Calculated properties

Ni [I4/mmm]
functional: rSCAN
remark: doubtful
average DOS within approximately ±0.4 eV of the Fermi level: 1.972 states/eV per atom

Ni2Mn3Si [Fd-3m], biaxially strained by +1.5% in the (001) plane
functional: PBEsol
average DOS within approximately ±0.4 eV of the Fermi level: 0.728 states/eV per atom
degree of spin polarisation around EF: -23.10 %
maximum spin magnetic moment on a single atom: 3.288 μB
total energy per atom referenced to zero strain: 4.816 meV/atom
average in-plane stress (σxx + σyy)/2 (tensile > 0): 4.387 GPa

Ti2Hf3Nb2C7 [Imm2], +0.75% biaxial strain in the (001) plane
functional: PBEsol
average DOS within approximately ±0.4 eV of the Fermi level: 0.246 states/eV per atom
total energy per atom referenced to zero strain: 2.271 meV/atom
average in-plane stress (σxx + σyy)/2 (tensile > 0): 4.440 GPa

Sn2TiZrTe8 [P2/m], biaxially strained by +1.6% in the (100) plane
functional: LDA
average DOS within approximately ±0.4 eV of the Fermi level: 0.585 states/eV per atom
total energy per atom referenced to zero strain: 2.804 meV/atom
average in-plane stress (σxx + σyy)/2 (tensile > 0): 0.872 GPa